First-principles data

Stillinger-Weber (force field) gives HgZn₆Te₇ (R3m) a bulk modulus of 50 GPa. PET-MAD-S 1.6 (machine-learned potential) predicts that In₄CN₃ (Pm-3m) (at the lattice parameters of Zr₄CN₃) has a bulk modulus of 205 GPa. PET-OMat-S (machine-learned potential) predicts that InAuCs₂I₆ (P4/mmm) has a bulk modulus of 18 GPa. PET-OMat-S (machine-learned potential) gives Hg6SSe2Te3 (P3m1) a bulk modulus of 36 GPa. In experiments on GaAgSe2 (I-42d), the bulk modulus is 54.8 GPa (chalcopyrite). r2SCAN predicts that chalcopyrite GaAgSe₂ (I-42d) has a bulk modulus of 58 GPa. r2SCAN gives Hf3CrN4 (Pm-3m) a bulk modulus of 270 GPa. PBEsol predicts that LiMg (P4/mmm) has a bulk modulus of 26 GPa. In the lab, GaSb (F-43m) shows a bulk modulus of 56.43 GPa. PBEsol predicts that GaSb (P6₃/mmc) (remark: doubtful: differences from other cells or methods may come from unequal k-meshes, smearings or other settings) has a bulk modulus of 63 GPa. MACE-MPA-0 (machine-learned potential) predicts that Ni₂PtCoCu₄ (P4/mmm) has a bulk modulus of 164 GPa. PET-OMat-S (machine-learned potential) gives PtIn (Pm-3m) (at the lattice parameters of InRh) a bulk modulus of 194 GPa. PET-OMat-S+D3(BJ) (machine-learned potential) predicts that Al5B2P7 (Imm2) has a bulk modulus of 102 GPa. MACE-MPA-0 (machine-learned potential) gives AlTiN₂ (P4/mmm) a bulk modulus of 236 GPa.